Computed values

Calculations on orthorhombic Pd$_{2}$InSb (space group Pmn2$_{1}$, orthorhombic) with DFT-r2SCAN yield a lattice parameter a of 3.937 Å, a unit-cell parameter b of 6.134 Å, a c-axis length of 6.478 Å, a density ρ of 9.542 g cm⁻³ and a mean nearest-neighbor separation of 2.677 Å.
Calculations on SiGe3 (space group P3m1) (+1.5% biaxial strain in the (0001) plane) with DFT (LDA) yield a lattice parameter a of 3.980 Å, a c-axis length of 12.80 Å, a density ρ of 4.652 g cm⁻³, a mean nearest-neighbor separation of 2.412 Å, a shortest Ge–neighbor distance in the first coordination shell of 2.375 Å and a largest Ge–ligand distance in the first coordination shell of 2.449 Å.
Calculations on HgZnTe2 (space group P3m1) with DFT-PBE yield a lattice parameter a of 4.524 Å, a c-axis length of 7.471 Å, a density ρ of 6.534 g cm⁻³ and a mean nearest-neighbor separation of 2.736 Å.
Calculations on tetragonal lithium chloride (space group I4/mmm, tetragonal) with r2SCAN+D3(BJ) yield a lattice parameter a of 3.460 Å, a c-axis length of 12.90 Å and a density ρ of 1.823 g cm⁻³. In the lab, LiCl (cubic, Fm-3m) shows a density of 2.07 g/cm³ (298 K).
Calculations on monoclinic ordered ZnGe$_{0.5}$Si$_{0.5}$N$_{2}$ (space group P2$_{1}$, monoclinic) with DFT-PBE yield a lattice parameter a of 5.398 Å, a unit-cell parameter b of 5.152 Å, a c-axis length of 6.406 Å, a density ρ of 5.359 g cm⁻³, a mean nearest-neighbor separation of 1.857 Å and an angle β between the conventional lattice vectors a and c of 90.27 °.
With DFT-PBE, we obtain for a 2D sheet of NbWS$_{4}$ a lattice parameter a of 3.273 Å, a unit-cell parameter b of 5.684 Å, a mean nearest-neighbor separation of 2.431 Å, a distance between the outermost atomic planes of 3.140 Å, a shortest Nb–neighbor distance in the first coordination shell of 2.458 Å and a largest Nb–ligand distance in the first coordination shell of 2.485 Å.
Calculations on monoclinic ZrSi$_{2}$N$_{4}$ (space group Pm, monoclinic) (-2.4% uniaxial strain parallel to [010]) with DFT-PBE yield a lattice parameter a of 7.887 Å, a unit-cell parameter b of 3.013 Å, a c-axis length of 7.889 Å, a density ρ of 3.940 g cm⁻³, a mean nearest-neighbor separation of 1.798 Å and a shortest Zr–neighbor distance in the first coordination shell of 1.948 Å.
Calculations on tetragonal ordered Ba$_{0.5}$Sr$_{0.5}$HfO$_{3}$ (space group P4/mmm, tetragonal) (ordering with P4/mmm symmetry, 33% of pairs unlike) with DFT-PBEsol yield a lattice parameter a of 4.125 Å, a c-axis length of 8.249 Å, a density ρ of 8.020 g cm⁻³ and a mean nearest-neighbor separation of 2.224 Å.